{"compound": "hydrogen-terminated germanium (100) 2×1 surface with one hydrogen atom on every dimer atom", "system": "ordered monolayer of the alkene C13H27N (Ge-H* + R-CH=CH2 → Ge-CH2CH2R*, R = 11-aminoundecyl), Γ = 3.13 molecules nm⁻², 1/cell", "method": "r2SCAN+rVV10 on rev-vdW-DF2 geometries", "remark": "not checked against measurements", "monolayer formation energy per molecule from the uncoated substrate and the vapor (negative values favorable) [eV]": -2.50}
{"compound": "rutile-phase TiO2 containing 3 V and 1 Li in place of Ti atoms per 16 formula units", "system": "space group Cm, lowest-energy configuration sampled, fully relaxed at zero pressure, a ≤ b in the parent rutile frame", "method": "LDA", "remark": "not checked against measurements", "a-axis lattice constant [angstrom]": 4.548, "lattice parameter b [angstrom]": 4.548, "c [angstrom]": 2.901, "formula unit volume V_fu [Å3]": 30.01, "maximum deviation from 90° of the angles between lattice vectors [deg]": 0.7}
{"compound": "chlorine-terminated silicon (100) in the 2×1 reconstruction (one Cl at each end of every dimer)", "system": "recoil ejection of SiCl from the surface, kick 50° from the outward normal at a random open azimuth to the group SiCl as a whole, which has 3 Si-Si bonds to the surface and whose Si lies 1.94 Å below the highest atom, 1.18 nm² cell at 0 K, one trajectory after a recoil of 8.587 eV, the departing fragment being the kicked atoms with any ligands that hung on them, less any that have broken away", "method": "r2SCAN molecular dynamics", "remark": "may be off, as the trajectory didn't conserve energy well", "maximum backward pull on the departing fragment [eV/Å]": 3.50, "height of the departing fragment above its starting position at the greatest restoring force [angstrom]": 0.74}
{"compound": "a-Ga-Zn-O (cation ratio Ga:Zn = 1:2)", "system": "O atom (of a hydroxyl; neighbours Ga at 1.88 Å (which has 4 O), Zn at 1.98 Å (4 O); H at 1.037 Å; 1.04 Å from the defect) at interstitial H (charge +1; as a hydroxyl; nearest metals Ga at 2.3 Å, Zn at 2.4 Å, Ga at 2.4 Å, Ga at 2.6 Å and Zn at 2.7 Å)", "method": "r²SCAN", "remark": "not checked against measurements; a learned potential made the glass; without the cell's charged background, about 0.2 eV higher per unit of positive charge; with the core hole its sign may differ", "initial-state oxygen 1s core-electron binding energy minus its mean value in the film without defects [eV]": 0.78, "initial-state O 1s core-level binding energy shift relative to the same atom in the defect-free structure [eV]": 1.28}
{"compound": "theta-Al2O3", "space_group": "C2/m", "system": "Mg on Al's site, charge 0, spin 1/2, on the Al site with 6 O at a mean 1.93 Å, about C1 symmetry, nucleus: O with 2 Al at 1.83 to 1.96 Å and 1 Mg at 2.12 Å, with the most spin", "method": "HSE", "remark": "HSE06, which gave the structure, may spread the hole too far", "Fermi contact hyperfine coupling a_iso of ¹⁷O [MHz]": -50.2, "¹⁷O anisotropic hfi parameter (A∥ − a)/2 [MHz]": -121, "C_Q(¹⁷O) [MHz]": -13.7, "EFG asymmetry parameter η": 0.32, "Voronoi atomic spin population ρ [electrons]": 0.799, "s-orbital spin population in the atom's PAW sphere [electrons]": 0.012}
{"compound": "reaction Ni(dmap)2* → Ni(CH3N(CH3)CH2C(CH3)O)(dmap)* + H* on Al-terminated Ni2Al3(10-11)", "system": "dmap: 1-dimethylamino-2-propoxide", "method": "harmonic transition-state theory on optB88-vdW//rev-vdW-DF2", "remark": "the same calculation in rev-vdW-DF2 missed its lab check on barriers", "lg(k_fwd/s⁻¹) at 200 °C": 0.7, "lg(k_fwd/s⁻¹) at 300 °C": 3.0, "lg(k_fwd/s⁻¹) at 400 °C": 4.6, "log10 of the reactive sticking probability at 300 °C": 0.0}
{"compound": "zinc-blende gallium phosphide", "system": "Ga on the P site (Ga_{P}), total magnetization (μB): 1 for q = -1, 0 for q = -2", "method": "HISS", "remark": "such values missed their lab check", "vertical transition energy for radiative electron capture, initial charge state -1 [eV]": 0.78, "vertical excitation energy from the defect level to the CBM, initial charge state -2 [eV]": 1.43, "photon energy of vertical emission on hole capture at charge -2, if radiative [eV]": 1.11, "vertical photoionisation energy for hole release from charge state -1 [eV]": 1.76}
{"compound": "thermal ALD of MoSi2 on Mo/Si-terminated tetragonal MoSi2(110) from Mo(N(CH3)2)4, then Si2H6", "system": "doses: 10 Pa for 2 s then 100 Pa for 10 s, with 5 s purges", "method": "a mean-field microkinetic model on rev-vdW-DF2 (worse than guessing on published processes)", "remark": "this model missed its lab check; growth from the precursor alone may be false; the model has no sink for the precursor's carbon, so any that stays limits growth; saturation is unsure, as dense layers rebuild the surface; self-limited growth, with solid C favoured; the precursor alone deposits more if its residues can form a compound; not yet steady; growth that counts as self-limited may still rise with the dose", "net per-cycle Mo growth at 400 °C [atoms/nm²]": 0.22, "net per-cycle Si growth at 400 °C [atoms/nm²]": 0.45}
{"compound": "gaseous NbFCl", "system": "name: chlorofluoroniobium", "method": "binary-encounter-Bethe (BEB) theory on G0W0 levels//ωB97X-D3(BJ)", "remark": "not checked against measurements", "total electron impact ionisation cross-section at 70 eV [Å²]": 9.88, "total electron impact ionisation cross-section at 100 eV [Å²]": 9.64, "total electron impact ionisation cross-section at 200 eV [Å²]": 7.75, "total electron impact ionisation cross-section at 500 eV [Å²]": 4.63, "total electron impact ionisation cross-section at 1000 eV [Å²]": 2.83}
{"compound": "hafnium diboride", "space_group": "No. 191", "system": "Pt replacing B (Pt_{B}), chemical potentials bounded by the elemental phases or spontaneous vacancy formation, competing compounds not considered", "method": "RPBE on r2SCAN geometries", "remark": "not checked against measurements; may not be converged with the cell's size", "Pt impurity formation energy in the Hf-rich limit, referenced to bulk Pt [eV]": 2.31, "Pt impurity formation energy in the B-rich limit, referenced to bulk Pt [eV]": 3.78}
{"compound": "β-phase Si3N4 (0001) surface functionalized with NH2 at 6.0 groups/nm² and NH at 6.0 groups/nm²", "system": "etch step (*N)SiF3 + SF4(g) → *N(SF3) + SiF4(g) (SF4 breaking the last Si-N back bond; once the site has reacted with 2 HF; the site also has a dative bond), 1.50 nm² slab model", "method": "RPBE//r2SCAN+rVV10", "remark": "not checked against measurements; a better way to the gas may need less; other bonds change too; the reference surface relaxed to a lower form", "E_des of the gaseous product [eV]": -0.28}
{"compound": "monoclinic HfO2", "space_group": "P21/c", "system": "Si on Hf's site next to interstitial H, net spin 0 μB at charge +1 and 1 μB at charge 0", "method": "r²SCAN", "remark": "one charge is never the lowest (negative U); one vibration describes it poorly; the host also self-traps holes; such values missed their lab check", "emission FWHM at 0 K for hole capture in charge state 0 [eV]": 0.49}